Computed values

Compound, Space group, Method, Result, observed
barium titanate, R3m, DD-r2SCANH with spin-orbit coupling, calculated band gap Eg 5.9 eV, "BaTiO3 (tetragonal, P4mm): band gap = 3.26 eV (298 K)"
BiI₂Br, Pnma, r2SCAN+D4, mean atomic volume 41 Å^3/atom, -
KSnAs, P6₃mc, "r2SCAN+rVV10 with independent particles and r2SCAN+rVV10's gap, at long wavelengths", static birefringence Δn (IPA) 0.391; long-wavelength refractive index (IPA) 3.10, -
MoRuBe₂, Fm3̄m, PBE, mass density 7.85 g/cm^3; E_hull (compound itself excluded from the hull) 280 meV per atom; atomization energy per atom 5.10 eV per atom; DOS(EF) 1.07 per eV per atom, -
SrBe₂N₂, I4/mcm, r²SCAN, largest principal effective mass of holes 13.17 m₀; VB1–VB2 splitting at the VBM 0.48 eV; minimum energy separation to the next conduction band for states near the CBM 1.13 eV; minimum splitting between the top two valence bands near the VBM 0.10 eV; splitting between the spin-up and spin-down conduction band minima 0.00 eV; energy separation between the VBM and the opposite-spin valence band edge 0.00 eV, -
TlLaCdSe₃, Cmcm, r²SCAN, net spin moment 0.0 μB/atom, -
ReAlSi, C2, r2SCAN+rVV10, calculated band gap Eg 0.5 eV, -
AgBiTi₂O₆, R3, HSE06, static relative permittivity 130, -